Crystal & Space group & Case & Method & Binding energy of one added He atom [eV] & Volume that one added He atom takes up [Å³] & Change of the cell's net moment with one He atom added [μB] \\
\hline
ZrCuGe₂ & P4/nmm & interstitial helium atom & r2SCAN & -2.70 & 7.9 & 0.00 \\
C40 niobium disilicide & - & interstitial helium atom & r2SCAN & -3.61 & 8.9 & 0.00 \\
Ti₈CN₄ & P-4m2 & interstitial helium atom & r2SCAN & -3.20 & 3.7 & 0.80 \\
hexagonal Nb₅Ge₃ & - & interstitial helium atom & r2SCAN & -1.90 & 3.7 & 0.00 \\
Ti₂MoAl & P4/mmm & interstitial helium atom & r2SCAN & -3.19 & 7.3 & 0.00 \\
RuAl3 & P63/mmc & interstitial He & r2SCAN & -1.77 & 3.6 & 0.00 \\
Ta₂RuPtSn₂ & P-4m2 & interstitial helium atom & PBE & -1.12 & 2.7 & 0.00 \\
Y3Si5 & P-62m & interstitial He & r2SCAN & -1.19 & 7.8 & 0.00 \\
ZrCuAl5 & P4/mmm & interstitial He & r2SCAN & -1.41 & 5.7 & 0.00 \\
NiCu₃Al₇ & R3m & interstitial helium atom & r2SCAN & -1.46 & 4.5 & 0.00 \\
TaPtAl & F-43m & interstitial He & r2SCAN & -1.45 & 2.8 & 0.00 \\
Zr₂Ti₅N₈ & P-1 & interstitial helium atom & r2SCAN & -0.89 & 1.9 & 0.00 \\
Ti₃AlC₂ (titanium aluminium carbide 312) & P6₃/mmc & interstitial helium atom & PBEsol & -2.68 & 4.1 & 0.00 \\
YTaC₂ & Pnma & interstitial helium atom & r2SCAN & -2.47 & 6.2 & 0.00 \\
TiPt₂Al₇ & I4/mmm & interstitial helium atom & r2SCAN & -1.36 & 3.7 & 0.00 \\
half-Heusler TaPtGa & - & interstitial helium atom & r2SCAN & -1.35 & 2.7 & 0.00 \\